First-principles data

Compound  Symmetry  Functional  Volume [A^3/atom]
Nb3Mn8In intermetallic  Cm, no. 8  r2SCAN  15.0
WO2F2  Cc, no. 9  r2SCAN+rVV10  12.4
CrMnAu2 intermetallic  I-4m2, no. 119  r2SCAN  16.1
rubidium sodium indium bromide RbNa2InBr4  P2/m, no. 10  r2SCAN+rVV10  31.2
zinc nickel selenide ZnNi2Se3  P-3m1, no. 164  r2SCAN  17.5
Cu6Al intermetallic  R-3, no. 148  r2SCAN  11.9
rubidium samarium yttrium telluride Rb2SmYTe4  P2/m, no. 10  r2SCAN+rVV10  37.4
KCoCl3  P63/mmc  r2SCAN+U  24.7
CrTa2O5N  Cmmm  r2SCAN+U  11.2
RbTeCl6  R-3m  r2SCAN+rVV10  28.7
strontium rhodium zinc germanide Sr2Rh4ZnGe3  P-4m2, no. 115  r2SCAN  18.6
ScPdAgIn intermetallic  F-43m, no. 216  r2SCAN  18.2